Simulation summary

We ran DFT-r2SCAN on CrSi2 [P6_222] (C40-type structure, tensile axis [10-10], uniaxial stress state) and found that its bond distance r_Cr–Si (bond with the largest elongation, ε_tensile = 0%) is 2.525 angstrom, its bond distance r_Cr–Si (bond with the largest elongation, ε_tensile = 1%) is 2.553 angstrom, its bond distance r_Cr–Si (bond with the largest elongation, ε_tensile = 2.5%) is 2.597 angstrom, its bond distance r_Cr–Si (bond with the largest elongation, ε_tensile = 5%) is 2.674 angstrom, its bond distance r_Cr–Si (bond with the largest elongation, ε_tensile = 7.5%) is 2.755 angstrom and its bond distance r_Cr–Si (bond with the largest elongation, ε_tensile = 10%) is 2.839 angstrom.